{"compound": "LiAlO2", "space_group": "I41/amd, tetragonal", "system": "ion: Li, by: vacancy, directions: 1", "method": "r2SCAN (on a learned potential's structures, which DFT didn't relax again where its forces were small, with any size correction from that potential's own relaxations)", "E_m(V_Li) [eV]": 1.07}